Simulation summary

Na2La2Se3S (Cm) by GGA-PBEsol => shear modulus (VRH average) 21.70 GPa, E_Hill 54.42 GPa, frequency of the highest optical mode at Γ in the computed cell 211.3 1/cm, enthalpy of mixing ΔH_mix from the R-3m end members NaLaSe2 and NaLaS2 2.840 meV atom⁻¹, Poisson's ratio (Hill) 0.254, aggregate compressional wave velocity V_P 3.796 km s⁻¹
BaAg2Te2 (I4/mmm) by GGA-PBEsol => shear modulus (VRH average) 16.56 GPa, E_Hill 44.48 GPa, stiffness matrix element C11 80.42 GPa, stiffness matrix element C12 24.31 GPa, stiffness matrix element C13 34.36 GPa